La₂Zn₂SbAsO₂ (space group No. 99), temp. 600 K by DFT (r2SCAN) => lattice thermal conductivity within one 100 nm grain (a) 2.2 W/(m K), lattice thermal conductivity within one 100 nm grain (b) 2.2 W/(m K), lattice thermal conductivity within one 100 nm grain (c) 0.74 W/(m K)
BaGa₁₂O₁₉ (barium hexagallate) (space group No. 186), temp. 300 K by DFT (r2SCAN) => lattice thermal conductivity within one 100 nm grain (a) 3.2 W/(m K), lattice thermal conductivity within one 100 nm grain (b) 3.2 W/(m K), lattice thermal conductivity within one 100 nm grain (c) 2.1 W/(m K)
LaGaOSe2 (space group Pca21), at 300 K by DFT (r2SCAN) => lattice thermal conductivity within one 100 nm grain (a) 3.2 W/(m K), lattice thermal conductivity within one 100 nm grain (b) 1.2 W/(m K), lattice thermal conductivity within one 100 nm grain (c) 3.8 W/(m K)
KNdW₂O₈ (potassium neodymium double tungstate) (space group No. 12), temp. 600 K by DFT (r2SCAN) => lattice thermal conductivity within one 100 nm grain (a) 1.5 W/(m K), lattice thermal conductivity within one 100 nm grain (b) 1.3 W/(m K), lattice thermal conductivity within one 100 nm grain (c) 1.5 W/(m K)
SrCa₂F₆ (space group No. 139), temp. 300 K by DFT (r2SCAN) => lattice thermal conductivity within one 100 nm grain (a) 5.0 W/(m K), lattice thermal conductivity within one 100 nm grain (b) 5.0 W/(m K), lattice thermal conductivity within one 100 nm grain (c) 3.1 W/(m K)
La₃Y₁₃O₂₄ (space group No. 5), temp. 300 K by DFT (r2SCAN) => lattice thermal conductivity within one 100 nm grain (a) 4.1 W/(m K), lattice thermal conductivity within one 100 nm grain (b) 3.9 W/(m K), lattice thermal conductivity within one 100 nm grain (c) 4.2 W/(m K)
MnSc₂Se₄ (space group No. 12), temp. 300 K by DFT (r2SCAN) => lattice thermal conductivity within one 100 nm grain (a) 1.6 W/(m K), lattice thermal conductivity within one 100 nm grain (b) 3.1 W/(m K), lattice thermal conductivity within one 100 nm grain (c) 2.0 W/(m K)
Ca₂NbWN₅ (space group No. 36), temp. 600 K by DFT (r2SCAN) => lattice thermal conductivity within one 100 nm grain (a) 4.1 W/(m K), lattice thermal conductivity within one 100 nm grain (b) 1.3 W/(m K), lattice thermal conductivity within one 100 nm grain (c) 1.4 W/(m K)